First-principles data

α-cristobalite SiO2(101) with 4.9 Q³ silanols/nm², C atom (in C4H10AlO; bonded to 3 H and C; one of 2 alike) of the adsorbed product of the step O-H* + AlMe2(OiPr) → O-AlMe(OiPr)* + CH4, surface concentration Γ = 0.61 nm⁻²; r2SCAN+rVV10 (remark: the product may have lower forms); r(C-H): 1.09 Å; internuclear distance of the carbon-carbon bond: 1.52 Å; height above the topmost non-hydrogen atom of the adsorbate-free surface: 1.4 Å